- SrAg2Al2 in I4/mmm: GGA-PBEsol near-Fermi-level density of states (DOS, window half-width ≈ 0.2 eV) 0.510 states/eV per atom
- potassium tantalate (KTaO3) in Pnma: HSE06@PBE calculated electronic band gap 3.51 eV [lab value: KTaO3 (Pm-3m): band gap = 3.5 eV (n-type)]
- Mg4SnSiO8 in F-43m, -0.8% biaxial strain in the (001) plane: GGA-PBEsol mean atomic volume 10.3 Å3/atom
- CuInO in Pma2: rVV10 mean atomic volume 18.4 Å3/atom
- CoTa in Pm-3m: GGA-PBEsol near-Fermi-level density of states (DOS, window half-width ≈ 0.4 eV) 1.097 states/eV per atom, largest atomic spin magnetic moment 1.024 μ_B
- PdLa in Cmcm: PW91 near-Fermi-level density of states (DOS, window half-width ≈ 0.2 eV) 0.753 states/eV per atom, average electron speed at the Fermi level 4.952 10⁵ m/s
- BiAuInAg9 in P3m1: PET-OMAD-S (machine-learned potential) elastic stiffness constant C44 22.64 GPa
- KCs4F5 in C2/m: SevenNet-l3i5 (machine-learned potential) Hill-averaged shear modulus GH 11.08 GPa, Young's modulus (Voigt–Reuss–Hill average) 27.96 GPa, Poisson's ratio (Voigt–Reuss–Hill average) 0.262, longitudinal sound speed in the polycrystalline material 2.894 km s⁻¹, transverse elastic wave velocity in the polycrystal 1.644 km s⁻¹, ΘD (elastic) 181.5 K
- GeHf2N4 in R3m: GGA-PBEsol volumetric mass density 9.520 g/cm³, mean nearest-neighbour distance 1.969 angstrom, lattice parameter a 6.330 angstrom, unit-cell parameter c 14.64 angstrom, mean radius of the first coordination shell around the hafnium site 2.147 angstrom
- Sn2Ge3SiN8 in C2/m, -0.8% uniaxial strain along [100]: GGA-PBEsol maximum first-shell Si–neighbour separation r_max 1.981 angstrom, mean strain normal to the load axis 0.167 %
- PbHgTi4C2 in P-6m2, +0.5% biaxial strain in the (11-20) plane: revPBE calculated electronic band gap 0.00 eV
- TaLi2AsO6 in R3: GGA-PBE volumetric mass density 5.634 g/cm³, mean nearest-neighbour distance 1.926 angstrom, lattice parameter a 5.106 angstrom, unit-cell parameter c 14.32 angstrom, mean distance between the arsenic site and the 6 closest atoms 1.881 angstrom
- HfPtSe2Te2 in P2/m, at 3 GPa: r²SCAN maximum first-shell Pt–neighbour separation r_max 2.759 angstrom, relative change in volume ΔV/V0 -9.422 %
- AlInSb2 in R3m: GGA-PBEsol volumetric mass density 5.019 g/cm³, mean nearest-neighbour distance 2.706 angstrom
- Al8Ni4Co3Rh in P4/mmm, +1.5% shear strain between [110] and [001]: r²SCAN near-Fermi-level density of states (DOS, window half-width ≈ 0.4 eV) 0.498 states/eV per atom, strain-induced change in total energy 1.164 meV per atom, τ_shear 2.120 GPa
- A15 Ta3Ge: GGA-PBE volumetric mass density 14.74 g/cm³, mean nearest-neighbour distance 2.664 angstrom, lattice parameter a 5.176 angstrom, mean distance between the tantalum site and the 14 closest atoms 3.008 angstrom [lab value: Ta3Ge (Fe3P type, I-4): density = 14.83 g/cm³ (X-ray density, X-ray powder diffraction)]
- MnRhAg2 in Fm-3m, at 3 GPa: LDA (VWN) near-Fermi-level density of states (DOS, window half-width ≈ 0.2 eV) 0.458 states/eV per atom, average electron speed at the Fermi level 4.386 10⁵ m/s, spin polarization near EF -29.38 %, largest atomic spin magnetic moment 3.998 μ_B
- Sn2BiTaO6 in Pmm2: GGA-PBE (remark: doubtful: it includes the strain energy of another functional's geometry) formation energy -1.65 eV/atom
- h-ScN in P63/mmc, started as wurtzite: MACE-MPA-0 (machine-learned potential) Hill-averaged shear modulus GH 77.98 GPa, Young's modulus (Voigt–Reuss–Hill average) 202.5 GPa, energy difference ΔE vs. the rock salt (B1) structure 86.09 meV per atom, Poisson's ratio (Voigt–Reuss–Hill average) 0.299
- SnPbSr2O6 in I4/m: GGA-PBEsol calculated min. direct gap 0.688 eV
- MgZnGa4O8 in F-43m, +2.4% biaxial strain in the (110) plane: HSE06@PBE calculated min. direct gap 3.978 eV [lab value: unstrained Zn0.5Mg0.5Ga2O4 (alloy, spinel, Fd-3m): optical gap = 4.75 eV (single crystal, optical absorption)]
- Al2PAs in R3m: GFN1-xTB (tight binding) elastic stiffness constant C44 27.88 GPa, Poisson's ratio (Voigt–Reuss–Hill average) 0.293, empirically predicted hardness HV 4.938 GPa, longitudinal sound speed in the polycrystalline material 6.021 km s⁻¹, transverse elastic wave velocity in the polycrystal 3.255 km s⁻¹, ΘD (elastic) 388.9 K
- titanium dioxide (TiO2) in P42/mnm, on the lattice of SnO2: LDA mean nearest-neighbour distance 2.046 angstrom, mean distance between the titanium site and the 6 closest atoms 2.054 angstrom
- GaSn3 in Fm-3m, at 1.5 GPa: TPSS near-Fermi-level density of states (DOS, window half-width ≈ 0.2 eV) 0.564 states/eV per atom